{"compound": "Cs2 Hg1 Na2 Sb2", "space_group": "R-3m", "method": "PET-MAD-S 1.6 (machine-learned potential)", "remark": "without LO-TO splitting", "highest-frequency Γ mode without LO–TO splitting [cm-1]": 195}
{"compound": "Nb7 Ni1", "space_group": "Im-3m", "method": "PET-OMat-S (machine-learned potential)", "remark": "without LO-TO splitting", "highest-frequency Γ mode without LO–TO splitting [cm-1]": 231}
{"compound": "Al4 Ca1 Sc1", "space_group": "Pmma", "method": "SevenNet-l3i5 (machine-learned potential)", "remark": "without LO-TO splitting", "highest-frequency Γ mode without LO–TO splitting [cm-1]": 359}
{"compound": "Eu1 Rb1 Se2", "space_group": "R-3m", "method": "SevenNet-0 (machine-learned potential)", "remark": "without LO-TO splitting", "highest-frequency Γ mode without LO–TO splitting [cm-1]": 130}
{"compound": "C12H4I4O2S4", "space_group": "P-1", "system": "at 1.5 GPa", "method": "PET-MAD-S 1.6+D3(BJ) (machine-learned potential)", "remark": "without LO-TO splitting", "highest-frequency Γ mode without LO–TO splitting [cm-1]": 3201}
{"compound": "Au2 Cs3 I1", "space_group": "P4/mmm", "method": "vdW-DF2", "remark": "without LO-TO splitting", "highest-frequency Γ mode without LO–TO splitting [cm-1]": 77}
{"compound": "Sr3Cu2Zn2Sb4", "space_group": "P-3m1", "method": "PBEsol", "remark": "without LO-TO splitting", "highest-frequency Γ mode without LO–TO splitting [cm-1]": 188}
{"compound": "Pb7S3Se3Te", "space_group": "R3m", "method": "SevenNet-0 (machine-learned potential)", "remark": "without LO-TO splitting", "highest-frequency Γ mode without LO–TO splitting [cm-1]": 212}